Simulation summary

Compound  Space group  Method  Result
tetragonal MgBaO$_2$  P4/nmm, No. 129  PBEsol  V/N 14.8 Å³/atom
monoclinic In$_4$Y$_3$LaO$_{12}$  Pm, No. 6  SevenNet-0 (machine-learned potential)  E$_f$ -2.55 eV per atom
monoclinic AlYN$_2$  P2/m, No. 10  PBEsol  lowest ω$_{opt}$(Γ) (< 0 if imaginary) -263.7 cm-1
A15 AlMo$_3$  -  r²SCAN  V/N 15.1 Å³/atom